Calculated properties

- Ga3Al2PSb4 (space group R3m), (11-20) surface, 8.5 Å film: r²SCAN+SOC (remark: doubtful: it includes the strain energy of another functional's geometry) surface energy per unit area 0.55 J m⁻²
- niobium molybdenum nitride (NbMoN) (space group P4/nmm): DFT (PBEsol) (remark: without LO-TO splitting) highest-frequency Γ mode without LO–TO splitting 591 cm-1
- lanthanum scandium carbide (LaScC) (space group Pmmn): DFT (r2SCAN) electronic DOS in a window of about ±0.4 eV centered on the Fermi energy 0.815 states/eV per atom
- Y-Pd-Ag compound Y3PdAg2 (space group P4/mmm), (110) surface, 5.0 Å film: DFT (r2SCAN) workfunction 3.12 eV
- AlGeO3 (space group P-31m): DFT (PBEsol) mean electronic dielectric constant ε_∞ 3.559, polarization-averaged long-wavelength refractive index 1.887, optical anisotropy Δn (n_e − n_o) 0.102
- Fe-Pd-Au compound Fe2Pd8Au (space group C2/m), (001) surface, 11.8 Å film: DFT (r2SCAN) workfunction 4.46 eV
- manganese zinc chromium sulfide (MnZnCr4S8) (space group F-43m): DFT (r2SCAN) lattice parameter along the a axis 10.04 Å
- tantalum nickel germanide (TaNiGe) (space group Pnma), (001) surface, 14.2 Å film: DFT (r2SCAN) workfunction 4.33 eV
- titanium molybdenum gallium carbide (TiMo3Ga2C2) (space group P3m1), Mn_Mo center (site 2 of 3), 1 in 12: DFT (PBEsol) lattice parameter along the a axis 3.022 Å, c-axis length 13.06 Å, ⟨d_NN⟩ (dopant site, 3-fold coordination) 1.995 Å, ΔV_atom/V_atom -0.649 %
- Ca-Zn-Bi compound CaZn2Bi2 (space group P-3m1), (10-11) surface, 3.5 Å film: DFT (PBEsol) surface energy per unit area 0.39 J m⁻²
- palladium iron telluride (PdFeTe2) (space group P-3m1), (11-20) surface, 8.0 Å film: DFT (r2SCAN) surface energy per unit area 0.35 J m⁻²
- GeSi3C (space group R-3m), (11-20) surface, 3.6 Å film: r²SCAN+SOC (remark: doubtful: it includes the strain energy of another functional's geometry) surface energy per unit area 0.92 J m⁻²
- MgCd2Zn3Se6 (space group P3m1), neutral Mg-on-Cd antisite (site 1 of 2), 36-atom cell: DFT (r2SCAN) average outward relaxation of the first-neighbor shell around the defect -0.076 Å, largest displacement magnitude among host-lattice atoms 0.079 Å
- magnesium boride (Mg2B) (space group C2/m), (100) surface, 10.8 Å film: DFT-LDA electronic DOS in a window of about ±0.2 eV centered on the Fermi energy 0.301 states/eV per atom
- Ru-Fe-Ga compound Ru4FeGa5 (space group P4/mmm), (101) surface, 11.7 Å film: HSE03 electronic DOS in a window of about ±0.2 eV centered on the Fermi energy 0.374 states/eV per atom, spin polarization around the Fermi energy -12.60 %, largest local magnetic moment (spin contribution) 3.015 μ_B
- Hf2TiMoN2 (space group Amm2): HISS electronic DOS in a window of about ±0.4 eV centered on the Fermi energy 0.309 states/eV per atom